Simulation summary

The band of the Si-O stretch of OH bonded to Si (mixed with the motion of the slab's own bonds; the higher in wavenumber of 2 such; 2 modes per cell) at the reacting site after the step O-H* + SiMe2(NMe2)2 → O-SiMe(NMe2)2* + CH4 on α-cristobalite SiO2(101) surface with 4.9 single silanol groups per nm² (simulation cell of 1.6 nm²) was studied in PBEsol (remark: not checked against measurements; the product may have lower forms), where its IR band intensity per simulation cell (electric field along the surface normal) equals 36 km/mol.
Within r²SCAN+rVV10, the band of the bend of CH bonded to two C and Hf (the 6th highest in wavenumber of 6 such; 2 modes per cell) at the reacting site after the step Si-H* + Hf(MeCp)2Me(OMe) → Si-Hf(MeCp)2(OMe)* + CH4 on H-terminated Si(100)-(2×1) (one H per dimer atom) (simulation cell of 1.2 nm²) (remark: not checked against measurements; the product may have lower forms) is found to have an IR band intensity per simulation cell (electric field along the surface normal) of 8.5 km/mol.
Within PBEsol, the band of the antisymmetric C-H stretch of CH3 bonded to N (mixed with the antisymmetric C-H stretch of CH3 bonded to C; the higher in wavenumber of 2 such; 2 modes per cell) at the reacting site after the step N-H* + Mo(NtBu)2(NMe2)2 → N-Mo(NtBu)2(NMe2)* + HNMe2 on β-Si3N4(0001) (NH2: 6.0 nm⁻², NH: 6.0 nm⁻²) (simulation cell of 1.5 nm²) (remark: not checked against measurements; the product may have lower forms) is found to have an IR band intensity per simulation cell (electric field along the surface normal) of 1.0 km/mol.